According to DFT-LDA, a 2D slab of Mn$_2$SeTe in P4mm, No. 99 (3 layers) (remark: doubtful) has a vacuum work function of 4.16 eV. According to DFT (PBEsol), a film with its surfaces parallel to the (110) planes of Al$_2$CoNi (about 10 Å thick, with In for the outermost Al) has a vacuum work function of 4.03 eV. At the DFT-LDA level, the (100) surface of FeB-type TiSi in Pnma (9.7 Å film) shows a vacuum work function of 3.14 eV. According to DFT (PBE), the (001) facet of Al$_4$Ni$_3$ in C2/m, No. 12 (13.7 Å film) has a vacuum work function of 4.39 eV. At the r2SCAN meta-GGA level, a (110) film of KHg2 (about 9 Å thick) shows a vacuum work function of 2.75 eV. At the DFT-LDA level, the (001) facet of FeMnO$_2$ in I4$_1$/amd, No. 141 (8.9 Å film) shows a vacuum work function of 3.85 eV. According to DFT (PBEsol), a film with its surfaces parallel to the (10$\bar{1}$0) planes of BiRh (about 7 Å thick) has a vacuum work function of 4.35 eV. At the r2SCAN meta-GGA level, the (001) facet of ruthenarsenite (AsRu) (12.7 Å film) shows a vacuum work function of 5.00 eV. According to r2SCAN meta-GGA, a film with its surfaces parallel to the (110) planes of Ac (about 10 Å thick) has a vacuum work function of 2.73 eV. At the revPBE level, the (110) surface of Mn2ZnAl in P4/mmm (7.7 Å film) shows a vacuum work function of 3.97 eV. According to DFT (PBE), the (010) facet of Hf$_3$O$_8$W in Cmmm, No. 65 (10.4 Å film) has a vacuum work function of 3.31 eV. According to DFT (PBEsol), the (100) facet of BiCuOSe in P4/nmm, No. 129 (5.9 Å film) has a vacuum work function of 3.83 eV. At the DFT (PBE) level, a film with its surfaces parallel to the (010) planes of Si$_4$TaW (about 8 Å thick ({001} on the underlying tetragonal axes)) shows a vacuum work function of 4.25 eV. At the DFT (PBEsol) level, the (11$\bar{2}$0) facet of Ag$_3$Pd in P$\bar{6}$m2, No. 187 (7.0 Å film) shows a vacuum work function of 4.46 eV. According to DFT (PBEsol), the (100) facet of AuBi$_4$CuSn$_4$ in C2, No. 5 (13.2 Å film) has a vacuum work function of 4.16 eV. According to vdW-DF2, the (001) facet of Ga$_3$Os in P4$_2$/mnm, No. 136 (13.5 Å film) has a vacuum work function of 4.65 eV.